Simulation summary

rMS-RPBEl predicts that the Co-In compound Co2In3 (P-3m1) (remark: doubtful) has a formation energy from the elements of 0.1 eV per atom.

DFT (PBEsol) predicts that MnRh5Co2 (I4/mmm) has a lowest q = 0 optical phonon frequency ν_opt (minus sign if imaginary) of 126.1 cm^-1.

r2SCAN meta-GGA predicts that As1 B6 P5 (Cm) (shear strain of +3.38% between the [001] and [010] directions) has an average nearest-neighbor distance ⟨d_NN⟩ of 1.957 Å, a shortest bond length from B to its first coordination sphere of 1.936 Å and a maximum first-shell bond length around boron of 2.055 Å.

r2SCAN meta-GGA gives Be1 Mg3 N2 O1 (P4/mmm) (remark: doubtful) a hole effective mass (harmonic mean over directions) of 1.205 mₑ.